Calculated properties

β-MnO2
functional: r²SCAN
net spin moment: 0.0 μ_B/atom

LaTaON2 (Ima2), (011) surface
functional: r2SCAN+rVV10
E_surf: 1.8 J m⁻²

lead bismuth oxide Pb2BiO6 (P-3)
functional: HSE06 with spin-orbit coupling
HSE06+SOC band gap: 0.22 eV
signed inversion gap at the HSE06 level (positive if normal, negative if inverted): 1.22 eV

VZn2 (P6/mmm), j: 0.32, double counting: fixed, bands: pbesol, kelvin: 600
functional: PBEsol+DMFT at 600 K with J = 0.32 eV and a fixed double counting, paramagnetic
DMFT gap in the paramagnetic phase: 0.0 eV
DMFT quasiparticle mass enhancement m*/m_b: 1.47
γ_DMFT per f.u.: 9.3 mJ/(mol K²)
maximum persistent local moment μ_loc (one Cartesian component, paramagnetic DMFT): 0.58 μB
largest instantaneous local magnetic moment along one axis from DMFT: 1.89 μB

intermetallic MnNi4Be2Ga (P4/mmm)
functional: r²SCAN
site magnetic moment (max.): 3.59 μB
saturation magnetization: 0.00 T
absolute value of the spin polarization at E_F: 0.00 %
FM stabilisation energy against the most favourable competing order: -234 meV per magnetic atom

V7Mn8Ge (Pm-3m)
functional: r²SCAN
enthalpy of formation: -0.2 eV/atom

molybdenum telluride Mo3Te5 (P63/mmc)
functional: r2SCAN+rVV10
crystallographic density D_x: 7.82 g/cm³
energy above the lowest-energy combination of other phases: 220 meV per atom
cohesive energy (E_coh): 3.90 eV/atom
electronic density of states at the Fermi level N(E_F): 0.25 per eV per atom

ZrOSe (R-3m)
functional: r2SCAN+rVV10
volume: 18 Å3/atom

Y5ScFe12Os6B12 (R-3m)
functional: r²SCAN
K_0: 191 GPa

intermetallic Co4Rh (I4/m)
functional: r²SCAN
site magnetic moment (max.): 2.05 μB
saturation magnetization: 1.72 T
absolute value of the spin polarization at E_F: 63 %
FM stabilisation energy against the most favourable competing order: 242 meV per magnetic atom

Mg7Zn2Fe21O39N (Cm)
functional: r²SCAN
G-modulus: 74 GPa
Young's modulus: 194 GPa

niobium carbide Nb8C (C2/m), spin polarisation off
functional: r²SCAN
crystallographic density D_x: 8.34 g/cm³
cohesive energy (E_coh): 6.73 eV/atom
electronic density of states at the Fermi level N(E_F): 1.06 per eV per atom